DFT results

According to r2SCAN, Y2RuPt3Ga4 (P-4m2) has a bulk modulus B of 141 GPa. According to r2SCAN+rVV10, K2Li2Te4U (C2/m) has an E_hull of 0.0 meV/atom, a cohesive energy of 3.56 eV per atom, a calculated density of 4.88 g/cc and a heat of formation with spin-orbit effects included of -1.215 eV per atom. According to HSE06, CsNaO5Si2 (Pna21) has a calculated E_g^dir of 6.34 eV and a bandgap calculated with spin–orbit coupling (SOC) of 6.34 eV. At the r2SCAN+rVV10 level, La6NiCl11 (C2/m) shows a magnetisation μ_0M of 0.024 T. According to r2SCAN, Ag3Ba (Pmmn) has a per-atom electron population of the occupied Ba(5p) states of 6.0, an occupied Ba 5p band center relative to the Fermi level of -14.30 eV, a per-atom electron population of the occupied Ag(4d) states of 9.9 and an occupied Ag 4d band center relative to the Fermi level of -4.87 eV. At the r2SCAN+U shifted to the HSE06 gap level, CoO6RhYb2 (C2/m) shows a refractive index in the long-wavelength limit of 2.64, a high-frequency dielectric constant ε_∞ of 6.95, a refractive index at 589 nm of 3.09, a double refraction at long wavelengths of 0.174, a birefringence Δn at 589 nm of 0.431 and an energy at which direct absorption first reaches 1 per micrometre of 2.48 eV. According to r2SCAN+U, Cl6NpTiTl (P-31c) has a calculated band-gap energy of 1.99 eV. According to r2SCAN, Mo3MnB4 (Pm) has a formation enthalpy of -0.48 eV per atom. According to r2SCAN+rVV10, Cs3MgBr5 (I4/mcm) has a hole effective mass in the ab plane of 3.2 m_e and a hole mass parallel to the c-axis of 14 m_e. At the r2SCAN level, RhCuSi (P4/nmm) shows a calculated band-gap energy of 0.00 eV. At the r2SCAN level, GaScZn4 (P6/mmm) shows a 3d-projected local density of states at the Fermi level per eV per scandium atom of 0.81, a 3d-projected local density of states at the Fermi level per eV per zinc atom of 0.010, a 4s-projected local density of states at the Fermi level per eV per gallium atom of 0.061 and a 4p-projected local density of states at the Fermi level per eV per gallium atom of 0.29. According to r2SCAN, B2CCo2NY2 (P4mm) has a magnetic moment per atom of 0.00 μB per atom.